Simulation summary

According to r2SCAN on r2SCAN+rVV10 geometries, one H2 molecule in amorphous phase of ZnSnO3 (lowest-energy interstitial site of one cell, centre 2.29 Å from the nearest pristine host atom, shortest contact with the host H···O 2.16 Å) (remark: not checked against measurements; a learned potential made the glass; for the intact gas, which may also react with the glass; a lower site may be missing) has a solution energy (from the free gas, negative if bound) of 0.50 eV.

According to optB86b-vdW on r2SCAN geometries, Cd at the Ta position (CdTa) in ditantalum nitride in P-31m (chemical-potential range limited by precipitation of the pure elements or by vacancies forming spontaneously, without other compounds as competing phases) (remark: not checked against measurements) has a solution energy (Ta-rich, Cd from bulk Cd) of 3.29 eV and a solution energy (N-rich, Cd from bulk Cd) of 1.75 eV.

According to PBE0-D3(BJ) on r2SCAN+rVV10 geometries, one CO2 molecule in Si30B8O72 model of borosilicate glass with four B for every 15 Si (lowest-energy interstitial site of one cell, centre 2.8 Å from the nearest pristine host atom, shortest contact with the host C···O 2.84 Å) (remark: not checked against measurements; the glass is a bond-switching model) has a solution energy (from the free gas, negative if bound) of -0.45 eV.

At the r2SCAN meta-GGA level, an isolated Rh atom dissolved in bond-switching-generated amorphous SiO2 of standard density (charge q = +3, EF − E_VBM = Eg/2, mean of the per-cell minimum-energy sites) (remark: not checked against measurements; the glass is a bond-switching model) shows a solution energy (against bulk Rh) of 10.86 eV and a solution energy (against a free Rh atom) of 5.45 eV.

At the PBEsol on r2SCAN geometries level, Al on B's site in HfB2 in P6/mmm (remark: not checked against measurements; may not be converged with the cell's size) shows a solution energy (against bulk Al and bulk B) of 3.96 eV.

At the RPBE on r2SCAN geometries level, K at the vanadium position (K_V) in vanadium aluminum carbide in P6_3/mmc (remark: not checked against measurements) shows a solution energy (against bulk K and bulk V) of 7.52 eV.

According to PBEsol on r2SCAN geometries, an extra Pd atom in hydrogenated amorphous silicon nitride (SiN:H) with 20% H (charge +2, Fermi level at mid-gap, mean over cells' lowest sites) (remark: not checked against measurements; the glass is a bond-switching model; the guest binds to a flaw of the glass in some cells) has a solution energy (against bulk Pd) of 3.17 eV and a solution energy (against a free Pd atom) of -1.27 eV.

According to PBEsol on r2SCAN geometries, Rh at the Ta position (RhTa) in tantalum nitride in P-6m2 (remark: not checked against measurements) has a solution energy (against bulk Rh and bulk Ta) of 3.63 eV.

According to optB86b-vdW on r2SCAN geometries, Co at the Al position (CoAl) in Mo3Al in Pm-3n (chemical-potential range limited by precipitation of the pure elements or by vacancies forming spontaneously, without other compounds as competing phases) (remark: not checked against measurements) has a solution energy (Mo-rich, Co from bulk Co) of 0.52 eV and a solution energy (Al-rich, Co from bulk Co) of 1.43 eV.

According to r2SCAN+rVV10, one HF molecule in normal-density amorphous SiO2 generated by bond switching (lowest-energy interstitial site of one cell, centre 2.63 Å from the nearest pristine host atom, shortest contact with the host H···O 1.70 Å) (remark: not checked against measurements; the glass is a bond-switching model) has a solution energy (from the free gas, negative if bound) of -0.60 eV and a zero-point correction to the solution energy of 0.07 eV.

At the r2SCAN+rVV10 on rescaled r2SCAN geometries level, O at a vacancy trap on the Mo sublattice of molybdenum phosphide in P-6m2 (O neighboring 2 Mo and 4 P, vacancy creation included, reference states: O2(g) for added O, elemental molybdenum for removed Mo) (remark: not checked against measurements) shows a solution energy (without zero-point energy) of 1.62 eV and a solution energy (with zero-point energy from r2SCAN) of 1.64 eV.

According to r2SCAN meta-GGA, Cd at an interstitial site (Cd_i) in dititanium nitride in P4_2/mnm (remark: not checked against measurements) has a solution energy (against bulk Cd) of 6.42 eV.